Calculated properties

SnSi3 (P3m1), -1.6% biaxial strain in the (0001) plane | RPBE | energy relative to the unstrained cell: 6.249 meV/atom | mean in-plane stress, positive in tension: -2.604 GPa
Föppl-structure lithium peroxide, +3% biaxial strain parallel to (112̄0), zero out-of-plane strain | GGA-PBEsol | energy relative to the unstrained cell: 6.615 meV/atom | mean in-plane stress, positive in tension: 4.861 GPa
α-gallium nitride, under uniaxial strain of -3% in the [0001] direction, other dimensions fixed | PET-OMat-S (machine-learned potential) | energy relative to the unstrained cell: 12.56 meV/atom | uniaxial stress, positive in tension: -11.37 GPa
wurtzite zinc oxide (No. 186), [0001] axis strained uniaxially by -2% | PBEsol+D3 | energy relative to the unstrained cell: 2.356 meV/atom | uniaxial stress, positive in tension: -2.830 GPa